First-principles data

## pristine Pd(111), surface Pd atom (bonded to H and 9 Pd, and to Si of the adsorbate; 0.1 Å above the adsorbate-free surface's top heavy atom) beside reacted SiH2I2 (split into SiH (on Pd), H (on Pd) and 2 × I (on Pd)), surface concentration Γ = 0.95 nm⁻²
r²SCAN ΔSCF on r²SCAN+rVV10 geometries results
remark: its lab check passed, but had no case like this; other products may be lower
Pd 3d5/2 core-level binding energy relative to EF (calibrated against one experimental peak): 336.07 eV
Pd 3d5/2 BE shift from the substrate signal: 0.99 eV
initial-state contribution to the Pd 3d5/2 core-level shift relative to the substrate peak: 0.41 eV
final-state contribution to the Pd 3d5/2 core-level shift relative to the substrate peak: 0.58 eV